| crystal | case | theory | remark | result |
|---|---|---|---|---|
| oxidation of the Si–H bond of SiF₃-H in aqueous H₂O₂/NH₃ solution | microsolvated by 3 additional waters, 1 M etchant with its components preassociated, oxidation via a stepwise route | PBE0-D3(BJ)/SMD//B3LYP-D4 | this method missed its lab check | overall free-energy barrier ΔG‡ (25 °C, largest climb from the reactants or any earlier minimum, even an off-pathway one) 74.0 kJ/mol; log10(k_Eyring/s⁻¹) per bond at 25 °C with 1 mol/L pre-associated etchant -0.2 |
| cleavage of the Si–Si bond in the Si cluster model SiH₂F-SiH₃ by aqueous OH⁻ | 3 extra explicit H2O, [etchant] = 1 M, associative alternative to the lowest pathway found | r2SCAN-D4/SMD//B3LYP-D4 | this method missed its lab check; rough, as a constrained structure stands in for a saddle | Gibbs free energy barrier at 25 °C (largest rise from the reactants or any preceding minimum) 30.8 kJ/mol |
| aqueous cleavage of the Si-O bond of Si(OH)3-OAs(OH)2 (a cluster model of arsenic-doped oxide) by F⁻ with NH4⁺ | associative route in 1 M pre-associated etchant with 3 extra explicit solvent waters | LC-ωPBE-D3(BJ)/SMD//B3LYP-D4 | this method missed its lab check | Gibbs free energy barrier at 25 °C (largest rise from the reactants or any preceding minimum) 51.8 kJ/mol; log10(k_Eyring/s⁻¹) per bond at 25 °C with 1 mol/L pre-associated etchant 3.7 |
| the aqueous cleavage of the Ti-N bond of TiF3-NH2 (a cluster model of the oxidised surface of a nitride of Ti) by H2O2 (keeping its O-O bond) | 3 further explicit waters, etchant at 1 mol/L, a path on which the metal first binds the new group | PBE0-D3(BJ)/SMD//B3LYP-D4 | this method missed its lab check; the metal has fewer neighbors than in many solids, so may react far more easily than its film; the metal may hold too few waters; ωB97M-V's barriers on metals are below measured ones | Gibbs free energy barrier at 25 °C (largest rise from the reactants or any preceding minimum) 40.3 kJ/mol; log10(k_Eyring/s⁻¹) per bond at 25 °C with 1 mol/L etchant 5.7 |
| Mo–O bond-breaking step in the wet etching of MoO₃ (modeled by the MoO₂(OH)-OMoO₂OH cluster) by CH3COOH(aq) | 3 additional explicit H₂O, etchant at 1 mol L⁻¹, path starting with binding of the new group at the metal center | r2SCAN-D4/SMD//B3LYP-D4 | this method missed its lab check; the metal has fewer neighbors than in many solids, so may react far more easily than its film; the metal may hold too few waters; ωB97M-V's barriers on metals are below measured ones; forms with a further bridge, which can be much lower, were left out | Gibbs free energy barrier at 25 °C (largest rise from the reactants or any preceding minimum) 34.6 kJ/mol; log10(k_Eyring/s⁻¹) per bond at 25 °C with 1 mol/L etchant 6.7 |
| OH⁻ attack on a Ti(OH)₃-OTi(OH)₃ cluster representing TiO₂ with Ti–O bond rupture in aqueous medium | 4 additional explicit water molecules, 1 M etchant, hydrolysis | PBE0-D3(BJ)/SMD//B3LYP-D4 | this method missed its lab check; the metal has fewer neighbors than in many solids, so may react far more easily than its film; the metal may hold too few waters; ωB97M-V's barriers on metals are below measured ones; forms with a further bridge, which can be much lower, were left out | Gibbs free energy barrier at 25 °C (largest rise from the reactants or any preceding minimum) 44.1 kJ/mol; log10(k_Eyring/s⁻¹) per bond at 25 °C with 1 mol/L etchant 5.1 |
| aqueous cleavage of the Si-Si bond of SiF3-SiH2BH3⁻ (a cluster model of boron-doped silicon) by F⁻ | 3 extra explicit H2O, [etchant] = 1 M, associative alternative to the lowest pathway found | PBE0-D3(BJ)/SMD//B3LYP-D4 | this method missed its lab check; rough, as a constrained structure stands in for a saddle; continuum solvation is poor at so high a charge | Gibbs free energy barrier at 25 °C (largest rise from the reactants or any preceding minimum) 140.4 kJ/mol |
| HF₂⁻ attack on a Ge(OH)₃-OGe(OH)₃ cluster representing GeO₂ with Ge–O bond rupture in aqueous medium | 1 further explicit water, etchant at 1 mol/L, associative path | r2SCAN-D4/SMD//B3LYP-D4 | this method missed its lab check; with so few waters the barrier may be far off | Gibbs free energy barrier at 25 °C (largest rise from the reactants or any preceding minimum) 21.3 kJ/mol; log10(k_Eyring/s⁻¹) per bond at 25 °C with 1 mol/L etchant 9.1 |
| aqueous cleavage of the Ge-Ge bond of Ge(GeH₃)₃-GeH₃ (a cluster model of germanium) by HF with H₃O⁺ | 3 extra explicit H2O, preassociated etchant at 1 mol/L, alternative to the lowest path found, direct route, no adduct | r2SCAN-D4/SMD//B3LYP-D4 | this method missed its lab check; ωB97M-V's barriers for Ge and SiGe are far above those from measured etch rates | Gibbs free energy barrier at 25 °C (largest rise from the reactants or any preceding minimum) 178.1 kJ/mol |
| the aqueous cleavage of the Sc-N bond of ScCl2(H2O)-NHSc(OH)2(H2O) (a cluster model of ScN) by HCl | 3 further explicit waters, etchant at 1 mol/L, its parts already together, a path on which the metal first binds the new group | ωB97M-V/SMD//B3LYP-D4 | this method missed its lab check; the metal has fewer neighbors than in many solids, so may react far more easily than its film; the metal may hold too few waters; ωB97M-V's barriers on metals are below measured ones; forms with a further bridge, which can be much lower, were left out | Gibbs free energy barrier at 25 °C (largest rise from the reactants or any preceding minimum) 71.4 kJ/mol; log10(k_Eyring/s⁻¹) per bond at 25 °C with 1 mol/L pre-associated etchant 0.3 |
| silicon native-oxide cluster Si(OSiH₃)₂(SiH₃)-H: Si-H cleavage by aqueous OH⁻ with N(CH₃)₄⁺ | 3 extra explicit H2O, [preassociated etchant] = 1 M, associative alternative to the lowest-energy path found | LC-ωPBE-D3(BJ)/SMD//B3LYP-D4 | this method missed its lab check | Gibbs free energy barrier at 25 °C (largest rise from the reactants or any preceding minimum) 35.3 kJ/mol |
| aqueous cleavage of the Si-Si bond of Si(OH)F-Si on an edge of a ten-atom cage cut from silicon and capped with H, as on a (100) face (a cluster model of silicon) by acid hydrolysis with H3O⁺ | 1 M etchant, 3 more waters treated explicitly, direct channel with no intermediate adduct, distinct from the lowest-lying path found | ωB97M-V/SMD//B3LYP-D4 | this method missed its lab check; probably too high, as the hydronium must stay beside the bond | Gibbs free energy barrier at 25 °C (largest rise from the reactants or any preceding minimum) 124.9 kJ/mol |
| the aqueous oxidation of the Si-Ge bond of Si(OH)2-Ge on an edge of a ten-atom cage cut from silicon and capped with H, as on a (100) face, with Si elsewhere (a cluster model of SiGe) by peracetic acid | 3 further explicit waters, etchant at 1 mol/L, multistep oxidation | r2SCAN-D4/SMD//B3LYP-D4 | this method missed its lab check; ωB97M-V's barriers for Ge and SiGe are far above those from measured etch rates | Gibbs free energy barrier at 25 °C (largest rise from the reactants or any preceding minimum) 53.8 kJ/mol; log10(k_Eyring/s⁻¹) per bond at 25 °C with 1 mol/L etchant 3.4 |
| Si-H bond oxidation by HO₂⁻ in water (Si cluster model Si(SiH₃)₃-H) | etchant conc. 1 M, multistep oxidation, 0 extra explicit H2O | ωB97M-V/C-PCM//B3LYP-D4 | this method missed its lab check; B3LYP-D4 and ωB97M-V disagree, so the saddle may be misplaced; probably too high, as this functional overestimates saddles with a long O-O bond; with so few waters the barrier may be far off | Gibbs free energy barrier at 25 °C (largest rise from the reactants or any preceding minimum) 80.1 kJ/mol; log10(k_Eyring/s⁻¹) per bond at 25 °C with 1 mol/L etchant -1.2 |
| aqueous-phase scission of the silicon–nitrogen bond in SiF₃-NHSi(CH₃)₃ (a molecular model for SiCN) by H₃PO₄ | 3 extra explicit H2O, [etchant] = 1 M, associative pathway | r2SCAN-D4/SMD//B3LYP-D4 | this method missed its lab check; rough, as its top isn't a saddle; ωB97M-V's Si-N barriers are far below those from measured etch rates | Gibbs free energy barrier at 25 °C (largest rise from the reactants or any preceding minimum) 62.1 kJ/mol; log10(k_Eyring/s⁻¹) per bond at 25 °C with 1 mol/L etchant 1.9 |
| H₂PO₄⁻-assisted Si–O hydrolysis step in the aqueous etching of SiO₂ (modeled by the Si(OSiH₃)₃-OH cluster) | 3 extra explicit H2O, [etchant] = 1 M, associative pathway | ωB97M-V/C-PCM//B3LYP-D4 | this method missed its lab check | Gibbs free energy barrier at 25 °C (largest rise from the reactants or any preceding minimum) 52.3 kJ/mol; log10(k_Eyring/s⁻¹) per bond at 25 °C with 1 mol/L etchant 3.6 |
| the aqueous cleavage of the Si-O bond of Si(CH3)2(OH)-OSi(OH)3 (a cluster model of a low-k organosilicate) by two HF | 3 further explicit waters, etchant at 1 mol/L, its parts already together, associative path | r2SCAN-D4/SMD//B3LYP-D4 | this method missed its lab check | Gibbs free energy barrier at 25 °C (largest rise from the reactants or any preceding minimum) 63.6 kJ/mol; log10(k_Eyring/s⁻¹) per bond at 25 °C with 1 mol/L pre-associated etchant 1.6 |
| HF₂⁻ attack on a Ti(OH)₃-OTi(OH)₃ cluster representing TiO₂ with Ti–O bond rupture in aqueous medium | 2 additional explicit H₂O, etchant at 1 mol L⁻¹, path starting with binding of the new group at the metal center | PBE0-D3(BJ)/SMD//B3LYP-D4 | this method missed its lab check; the metal has fewer neighbors than in many solids, so may react far more easily than its film; the metal may hold too few waters; ωB97M-V's barriers on metals are below measured ones; forms with a further bridge, which can be much lower, were left out | Gibbs free energy barrier at 25 °C (largest rise from the reactants or any preceding minimum) 46.5 kJ/mol; log10(k_Eyring/s⁻¹) per bond at 25 °C with 1 mol/L etchant 4.6 |
| aqueous cleavage of the Si-Si bond of SiH₃-SiH₃ (a cluster model of silicon) by F⁻ | 2 extra explicit H2O, [etchant] = 1 M, associative pathway | PBE0-D3(BJ)/SMD//B3LYP-D4 | this method missed its lab check; rough, as its top isn't a saddle | Gibbs free energy barrier at 25 °C (largest rise from the reactants or any preceding minimum) 83.6 kJ/mol; log10(k_Eyring/s⁻¹) per bond at 25 °C with 1 mol/L etchant -1.9 |
| aqueous-phase Si–O bond cleavage of Si(NH₂)₂(OH)–OSiH₃ (silicon oxynitride cluster) by HF alongside HCl | 3 extra explicit H2O, [preassociated etchant] = 1 M, associative alternative to the lowest-energy path found | LC-ωPBE-D3(BJ)/SMD//B3LYP-D4 | this method missed its lab check | Gibbs free energy barrier at 25 °C (largest rise from the reactants or any preceding minimum) 43.4 kJ/mol |
| NH₃-assisted H₂O₂ oxidation of the Si–H bond in Si(SiH₃)₂F-H in water (Si cluster model) | microsolvated by 3 additional waters, 1 M etchant with its components preassociated, oxidation via a stepwise route | ωB97M-V/SMD//B3LYP-D4 | this method missed its lab check; probably too high, as this functional overestimates saddles with a long O-O bond | Gibbs free energy barrier at 25 °C (largest rise from the reactants or any preceding minimum) 67.6 kJ/mol; log10(k_Eyring/s⁻¹) per bond at 25 °C with 1 mol/L pre-associated etchant 1.0 |
| the aqueous cleavage of the Si-Cl bond of Si(SiH3)3-Cl (a cluster model of silicon after a halogen's etch) by HO2⁻ (keeping its O-O bond) | 3 further explicit waters, etchant at 1 mol/L, an alternative to the lowest path found, associative path | ωB97M-V/C-PCM//B3LYP-D4 | this method missed its lab check; rough, as a constrained structure stands in for a saddle | Gibbs free energy barrier at 25 °C (largest rise from the reactants or any preceding minimum) 28.5 kJ/mol |
| cleavage of the Si–Si bond in the Si cluster model SiH₂(SiH₃)-SiH₃ by aqueous HF₂⁻ | 1 M etchant, 4 more waters treated explicitly, direct channel with no intermediate adduct, distinct from the lowest-lying path found | LC-ωPBE-D3(BJ)/SMD//B3LYP-D4 | this method missed its lab check | Gibbs free energy barrier at 25 °C (largest rise from the reactants or any preceding minimum) 120.3 kJ/mol |
| wet-etch cleavage of the Si-C bond of SiF₃-CH₂Cl by F⁻ in water (cluster stand-in for an as-deposited or plasma-exposed low-k film) | 3 extra explicit H2O, [etchant] = 1 M, associative pathway | ωB97M-V/SMD//B3LYP-D4 | this method missed its lab check | Gibbs free energy barrier at 25 °C (largest rise from the reactants or any preceding minimum) 114.3 kJ/mol; log10(k_Eyring/s⁻¹) per bond at 25 °C with 1 mol/L etchant -7.2; Eyring log(k_2/M⁻¹ s⁻¹) per bond at 25 °C and infinite dilution -2.4 |
| rupture of the Si–Si bond in SiH(OH)₂-SiH₃ (a cluster representing silicon) by hydrolysis in aqueous medium with NH₃ as promoter | 3 extra explicit H2O, [etchant] = 1 M, associative pathway | r2SCAN-D4/SMD//B3LYP-D4 | this method missed its lab check | Gibbs free energy barrier at 25 °C (largest rise from the reactants or any preceding minimum) 45.2 kJ/mol; log10(k_Eyring/s⁻¹) per bond at 25 °C with 1 mol/L etchant 4.9 |
| the aqueous cleavage of the Si-Si bond of Si(SiH3)3-SiH3 (a cluster model of silicon) by HF2⁻ with NH4⁺ | 3 further explicit waters, etchant at 1 mol/L, its parts already together, direct path with no adduct | ωB97M-V/C-PCM//B3LYP-D4 | this method missed its lab check | Gibbs free energy barrier at 25 °C (largest rise from the reactants or any preceding minimum) 143.4 kJ/mol; log10(k_Eyring/s⁻¹) per bond at 25 °C with 1 mol/L pre-associated etchant -12.3 |
| the aqueous oxidation of the Ge-Si bond of Ge(SiH3)2(OH)-SiH3 (a cluster model of SiGe) by H2O2 | 3 further explicit waters, etchant at 1 mol/L, a second alternative to the lowest path found, multistep oxidation | r2SCAN-D4/SMD//B3LYP-D4 | this method missed its lab check; ωB97M-V's barriers for Ge and SiGe are far above those from measured etch rates | Gibbs free energy barrier at 25 °C (largest rise from the reactants or any preceding minimum) 66.9 kJ/mol |
| germanium–oxygen bond rupture by the combined action of HF and H₃O⁺ in water for the GeF₃–OSi(OH)₃ cluster representing germanium silicate | microsolvated with 3 more H2O, 1 mol/L etchant, pre-formed etchant complex, another alternative beyond the first, associative | r2SCAN-D4/SMD//B3LYP-D4 | this method missed its lab check; rough, as a constrained structure stands in for a saddle | Gibbs free energy barrier at 25 °C (largest rise from the reactants or any preceding minimum) 37.8 kJ/mol |
| splitting of the B–O bond of B(OH)₂-OSi(OH)₃ (a molecular model of borosilicate glass) on reaction with HF in water | no added explicit water, 1 mol L⁻¹ etchant, associative reaction path | r2SCAN-D4/SMD//B3LYP-D4 | this method missed its lab check | Gibbs free energy barrier at 25 °C (largest rise from the reactants or any preceding minimum) 91.3 kJ/mol; log10(k_Eyring/s⁻¹) per bond at 25 °C with 1 mol/L etchant -3.2 |
| reaction of H₂O₂ with GeH(SiH₃)₂–OH (model compound for SiGe) in water that cleaves the Ge–O linkage but not the reagent's O–O bond | adduct-free direct pathway, 1 M etchant, 3 added explicit waters | ωB97M-V/C-PCM//B3LYP-D4 | this method missed its lab check | Gibbs free energy barrier at 25 °C (largest rise from the reactants or any preceding minimum) 93.6 kJ/mol; log10(k_Eyring/s⁻¹) per bond at 25 °C with 1 mol/L etchant -3.6 |
| the aqueous cleavage of the Si-N bond of Si(CH3)2(NH2)-NHSiH3 (a cluster model of SiCN) by water (helped by NH3) | 3 further explicit waters, etchant at 1 mol/L, associative path | LC-ωPBE-D3(BJ)/SMD//B3LYP-D4 | this method missed its lab check; ωB97M-V's Si-N barriers are far below those from measured etch rates | Gibbs free energy barrier at 25 °C (largest rise from the reactants or any preceding minimum) 83.9 kJ/mol; log10(k_Eyring/s⁻¹) per bond at 25 °C with 1 mol/L etchant -1.9 |
| cleavage of the Si–N bond of the silicon nitride cluster model Si(NHSiH₃)(NH₂)₂-NH₂ by HF in aqueous solution | 3 extra explicit H2O, [etchant] = 1 M, associative pathway | ωB97M-V/SMD//B3LYP-D4 | this method missed its lab check; ωB97M-V's Si-N barriers are far below those from measured etch rates | overall free-energy barrier ΔG‡ (25 °C, largest climb from the reactants or any earlier minimum, even an off-pathway one) 19.5 kJ/mol; log10(k_Eyring/s⁻¹) per bond at 25 °C with 1 mol/L etchant 9.4 |